Calculated properties

Ag2Sb4Te3 (P-3m1) by r2SCAN => solar absorptance of a flat surface 23 %, localized surface plasmon resonance quality factor −ε1/ε2 at 633 nm 0.76, reflectivity at 633 nm 70 %, daylight transmittance at a film thickness of 10 nm 20 %, polarization contrast in reflectance at 633 nm 5 points, mean imaginary relative permittivity ε″ due to interband transitions in the 800–2500 nm range 59.8
Na3SrNiGe (P4/nmm) by r2SCAN => solar absorptance of a flat surface 25 %, localized surface plasmon resonance quality factor −ε1/ε2 at 633 nm 2.16, reflectivity at 633 nm 76 %, daylight transmittance at a film thickness of 10 nm 67 %, polarization contrast in reflectance at 633 nm 14 points, mean imaginary relative permittivity ε″ due to interband transitions in the 800–2500 nm range 26.0
CsNb3Te6 (P-1), wavelength: 555, thickness: 200 by r2SCAN => solar absorptance of a flat surface 65 %, daylight transmittance at a film thickness of 200 nm 0.0 %, spectral width of the hyperbolic region 0.00 eV, polarization contrast in reflectance at 555 nm 16 points
Li6Pt7Al16 (Fm-3m) by r2SCAN => solar absorptance of a flat surface 45 %, localized surface plasmon resonance quality factor −ε1/ε2 at 633 nm 0.00, reflectivity at 633 nm 34 %, daylight transmittance at a film thickness of 10 nm 40 %, polarization contrast in reflectance at 633 nm 0 points, principal plasma energy ratio ħω_p,mid/ħω_p,max 1
ScSn (I41/amd) by r2SCAN => solar absorptance of a flat surface 51 %, localized surface plasmon resonance quality factor −ε1/ε2 at 633 nm 0.00, reflectivity at 633 nm 49 %, daylight transmittance at a film thickness of 10 nm 27 %, polarization contrast in reflectance at 633 nm 7 points, principal plasma energy ratio ħω_p,mid/ħω_p,max 1
L12 zirconium trialuminide by r2SCAN => solar absorptance of a flat surface 37 %, localized surface plasmon resonance quality factor −ε1/ε2 at 633 nm 0.01, reflectivity at 633 nm 46 %
NaAuSn (Pnma) by r2SCAN => solar absorptance of a flat surface 40 %, localized surface plasmon resonance quality factor −ε1/ε2 at 633 nm 0.18, reflectivity at 633 nm 59 %, daylight transmittance at a film thickness of 10 nm 23 %
BaZnSb2 (I4/mmm) by r2SCAN+rVV10 => solar absorptance of a flat surface 54 %, localized surface plasmon resonance quality factor −ε1/ε2 at 555 nm 0.00, reflectivity at 555 nm 30 %, daylight transmittance at a film thickness of 10 nm 51 %, polarization contrast in reflectance at 555 nm 6 points, principal plasma energy ratio ħω_p,mid/ħω_p,max 1
Mg6AuGa2 (P-6) by r2SCAN => solar absorptance of a flat surface 25 %, localized surface plasmon resonance quality factor −ε1/ε2 at 300 nm 2.16, reflectivity at 300 nm 77 %, daylight transmittance at a film thickness of 10 nm 13 %, polarization contrast in reflectance at 300 nm 1 points, principal plasma energy ratio ħω_p,mid/ħω_p,max 0.78
Y2PtCu (Fm-3m) by r2SCAN => solar absorptance of a flat surface 38 %, localized surface plasmon resonance quality factor −ε1/ε2 at 633 nm 0.90, reflectivity at 633 nm 55 %, daylight transmittance at a film thickness of 10 nm 59 %
Ni12Zn2P7 (R-3) by r2SCAN => solar absorptance of a flat surface 36 %, localized surface plasmon resonance quality factor −ε1/ε2 at 633 nm 0.41, reflectivity at 633 nm 49 %, daylight transmittance at a film thickness of 10 nm 43 %, polarization contrast in reflectance at 633 nm 1 points, principal plasma energy ratio ħω_p,mid/ħω_p,max 0.92
T2-Ta5SiB2 by r2SCAN => solar absorptance of a flat surface 46 %, localized surface plasmon resonance quality factor −ε1/ε2 at 633 nm 0.00, reflectivity at 633 nm 52 %, daylight transmittance at a film thickness of 10 nm 24 %, polarization contrast in reflectance at 633 nm 2 points, principal plasma energy ratio ħω_p,mid/ħω_p,max 1
HfZrBr4Cl2 (C2/m), wavelength: 633, thickness: 10 by r2SCAN+rVV10 => solar absorptance of a flat surface 70 %, T_vis (10 nm film) 97 %, spectral width of the hyperbolic region 1.67 eV
SrCu2As2 (I4/mmm) by r2SCAN => solar absorptance of a flat surface 52 %, localized surface plasmon resonance quality factor −ε1/ε2 at 532 nm 0.00, reflectivity at 532 nm 48 %, daylight transmittance at a film thickness of 10 nm 48 %, polarization contrast in reflectance at 532 nm 37 points
CaPtSn (F-43m) by r2SCAN => solar absorptance of a flat surface 40 %, localized surface plasmon resonance quality factor −ε1/ε2 at 633 nm 0.87, reflectivity at 633 nm 55 %, daylight transmittance at a film thickness of 10 nm 60 %
PdIn (Pm-3m) by r2SCAN => solar absorptance of a flat surface 30 %, localized surface plasmon resonance quality factor −ε1/ε2 at 800 nm 3.67, reflectivity at 800 nm 88 %, daylight transmittance at a film thickness of 10 nm 45 %
Zr2InC MAX phase (P63/mmc) by r2SCAN+rVV10 => solar absorptance of a flat surface 48 %, localized surface plasmon resonance quality factor −ε1/ε2 at 633 nm 0.00, reflectivity at 633 nm 49 %
WC-type ruthenium monoboride by r2SCAN => solar absorptance of a flat surface 48 %, localized surface plasmon resonance quality factor −ε1/ε2 at 633 nm 0.00, reflectivity at 633 nm 48 %, daylight transmittance at a film thickness of 10 nm 31 %, polarization contrast in reflectance at 633 nm 2 points, mean imaginary relative permittivity ε″ due to interband transitions in the 800–2500 nm range 7.3
SrNiCuSi (R3m) by r2SCAN => solar absorptance of a flat surface 41 %, localized surface plasmon resonance quality factor −ε1/ε2 at 633 nm 0.47, reflectivity at 633 nm 58 %, T_vis (10 nm film) 48 %
NbGeSb (P4/nmm) by r2SCAN => solar absorptance of a flat surface 51 %, localized surface plasmon resonance quality factor −ε1/ε2 at 300 nm 0.00, reflectivity at 300 nm 53 %, daylight transmittance at a film thickness of 10 nm 18 %
In3SbTe2 (P-3m1) by r2SCAN => solar absorptance of a flat surface 41 %, localized surface plasmon resonance quality factor −ε1/ε2 at 800 nm 0.00, reflectivity at 800 nm 38 %, daylight transmittance at a film thickness of 10 nm 16 %, polarization contrast in reflectance at 800 nm 12 points, principal plasma energy ratio ħω_p,mid/ħω_p,max 0.97
BaZnSi (P63/mmc) by r2SCAN+rVV10 => solar absorptance of a flat surface 59 %, localized surface plasmon resonance quality factor −ε1/ε2 at 633 nm 0.00, reflectivity at 633 nm 40 %
AcTe3S (P4/nmm) by r2SCAN+rVV10 => solar absorptance of a flat surface 37 %, localized surface plasmon resonance quality factor −ε1/ε2 at 633 nm 1.68, reflectivity at 633 nm 64 %
BaIn2Ga2 (I4/mmm) by r2SCAN => solar absorptance of a flat surface 38 %, localized surface plasmon resonance quality factor −ε1/ε2 at 300 nm 0.83, reflectivity at 300 nm 63 %, daylight transmittance at a film thickness of 10 nm 15 %, polarization contrast in reflectance at 300 nm 2 points
BaZn2Si2 (I4/mmm) by r2SCAN => solar absorptance of a flat surface 49 %, localized surface plasmon resonance quality factor −ε1/ε2 at 633 nm 0.00, reflectivity at 633 nm 50 %, daylight transmittance at a film thickness of 10 nm 20 %, polarization contrast in reflectance at 633 nm 6 points, principal plasma energy ratio ħω_p,mid/ħω_p,max 1
ZrRu3C (Pm-3m) by r2SCAN => solar absorptance of a flat surface 49 %, localized surface plasmon resonance quality factor −ε1/ε2 at 450 nm 0.00, reflectivity at 450 nm 56 %, polarization contrast in reflectance at 450 nm 0 points
Mg6Ga2Ge (P-62m) by r2SCAN => solar absorptance of a flat surface 34 %, localized surface plasmon resonance quality factor −ε1/ε2 at 300 nm 1.71, reflectivity at 300 nm 75 %, daylight transmittance at a film thickness of 10 nm 12 %, polarization contrast in reflectance at 300 nm 0 points, principal plasma energy ratio ħω_p,mid/ħω_p,max 0.67
SrCaPd2 (Fm-3m) by r2SCAN => solar absorptance of a flat surface 37 %, localized surface plasmon resonance quality factor −ε1/ε2 at 633 nm 1.03, reflectivity at 633 nm 70 %, daylight transmittance at a film thickness of 10 nm 44 %
Th3Si2 (P4/mbm) by r2SCAN => solar absorptance of a flat surface 36 %, localized surface plasmon resonance quality factor −ε1/ε2 at 633 nm 0.33, reflectivity at 633 nm 65 %, polarization contrast in reflectance at 633 nm 1 points, principal plasma energy ratio ħω_p,mid/ħω_p,max 1
HfNiP (Pnma) by r2SCAN => solar absorptance of a flat surface 50 %, localized surface plasmon resonance quality factor −ε1/ε2 at 633 nm 0.00, reflectivity at 633 nm 52 %, daylight transmittance at a film thickness of 10 nm 24 %, polarization contrast in reflectance at 633 nm 6 points
Li2InBi (Fm-3m) by r2SCAN+rVV10 => solar absorptance of a flat surface 20 %, localized surface plasmon resonance quality factor −ε1/ε2 at 800 nm 0.93, principal plasma energy ratio ħω_p,mid/ħω_p,max 1
PbNb2CCl2 (P-3m1) by r2SCAN+rVV10 => solar absorptance of a flat surface 43 %, localized surface plasmon resonance quality factor −ε1/ε2 at 633 nm 0.16, reflectivity at 633 nm 53 %